Calculated properties

Task: estimate the r2SCAN + SOC result for TlICl₄ in Fddd.
Answer: r2SCAN gap with the coupling 1.84 eV

Task: estimate the r2SCAN result for Fe5Zn4 in I4/mmm.
Answer: formation energy 0.01 eV per atom